{"compound": "Li2Mo3Te4", "space_group": "R3", "method": "HSE06", "calculated energy band gap [eV]": 1.54}
{"compound": "Hg2GeSiAs4", "space_group": "I-4", "method": "HSE06", "calculated energy band gap [eV]": 0.08}
{"compound": "cubic ordered CaSe0.75S0.25", "space_group": "Pm-3m", "method": "G0W0 with spin-orbit coupling", "calculated energy band gap [eV]": 3.97}
{"compound": "In2SbSe2", "space_group": "R-3m", "method": "HSE06", "calculated energy band gap [eV]": 0.57}
{"compound": "triclinic Cu1 Ga1 S3 Se1 Sn1", "space_group": "P1", "method": "HSE06", "calculated energy band gap [eV]": 2.02}
{"compound": "trigonal Bi2 C3 Ti4", "space_group": "P-3m1", "method": "r²SCAN", "calculated energy band gap [eV]": 0.00}
{"compound": "trigonal Br1 F2 In1", "space_group": "P3221", "method": "HSE06", "calculated energy band gap [eV]": 2.98}
{"compound": "monoclinic lithium azide", "space_group": "C2/m", "method": "HSE06", "calculated energy band gap [eV]": 5.02}
{"compound": "monoclinic Cu2 Se3 Si1", "space_group": "Cc", "method": "HSE06", "calculated energy band gap [eV]": 1.57}
{"compound": "tetragonal H3 K2 Na1 S2 Si1", "space_group": "I4cm", "method": "HSEsol", "calculated energy band gap [eV]": 4.27}
{"compound": "rhombohedral Ba1 Be2 O3 Se1 Sr2 Te1", "space_group": "R3", "method": "HSE06", "calculated energy band gap [eV]": 3.20}
{"compound": "monoclinic Ca1 La1 N3", "space_group": "Cm", "method": "r²SCAN", "calculated energy band gap [eV]": 0.08}
{"compound": "trigonal ordered Ta4.5Nb3.5C6N3", "space_group": "P-31m", "method": "r²SCAN", "calculated energy band gap [eV]": 0.00}
{"compound": "rhombohedral Ba1 P2 Sn2", "space_group": "R-3m", "method": "HSE06", "calculated energy band gap [eV]": 0.17}
{"compound": "rhombohedral Ni1 Pd2 Zr1", "space_group": "R3m", "method": "r²SCAN", "calculated energy band gap [eV]": 0.00}
{"compound": "monoclinic O5 Ra1 Sn2", "space_group": "C2/c", "method": "HSE06", "calculated energy band gap [eV]": 2.93}
{"compound": "orthorhombic CsPbCl3", "space_group": "Pnma", "method": "HSE06", "calculated energy band gap [eV]": 3.13}
{"compound": "monoclinic lithium hydrogen carbonate", "space_group": "P21/c", "method": "r²SCAN+rVV10", "calculated energy band gap [eV]": 6.45}
{"compound": "trigonal Cd16 Te1", "space_group": "P3", "system": "nonmagnetic calculation", "method": "r²SCAN+rVV10", "calculated energy band gap [eV]": 0.00}
{"compound": "tetragonal Ge1 Hf1 Pt5", "space_group": "P4/mmm", "method": "r²SCAN", "calculated energy band gap [eV]": 0.00}
{"compound": "rhombohedral ordered In0.5Ga0.25Al0.25As", "space_group": "R3m", "method": "HSE06", "calculated energy band gap [eV]": 0.82}
{"compound": "tetragonal S4 Si1 Th1", "space_group": "I-42d", "method": "HSE06", "calculated energy band gap [eV]": 3.08}
{"compound": "monoclinic Mo3 O12 Ti1 Zn4", "space_group": "Cm", "method": "DD-RSH-CAM with spin-orbit coupling", "calculated energy band gap [eV]": 2.99}
{"compound": "Sr4SiTeS", "space_group": "I212121", "method": "HSE06", "calculated energy band gap [eV]": 1.24}